At the optB88-vdW//rev-vdW-DF2 level, bond scission in adsorbed CCCC to give 2 C2* on Ru(10-15) (remark: the same calculation in rev-vdW-DF2 missed its lab check) shows an activation energy from the adsorbed reactant of 0.51 eV.
At the RPBE//rev-vdW-DF2 level, the bond scission of adsorbed CH3NHC that gives CH3NC* and H* on rhodium (111) shows an activation energy from the adsorbed reactant of 1.45 eV.
According to rev-vdW-DF2, the reaction CCCHCHCC* → CCHCHCC* + C* on Mo(111) (remark: this method missed its lab check) has an activation energy from the adsorbed reactant of 1.13 eV.
At the optB88-vdW//rev-vdW-DF2 level, the elementary step *N2H4 → 2 *NH2 on Ir(111) in the presence of 7.8 preadsorbed NH species per nm² (supercell area of 1.03 nm²) (remark: the same calculation in rev-vdW-DF2 missed its lab check on clean surfaces' barriers; the layer rearranges into a higher form than its reference, and a lower one may exist; the barrier may be too high, as the path starts above the reactants' lowest state) shows an activation energy from the adsorbed reactant of 0.58 eV.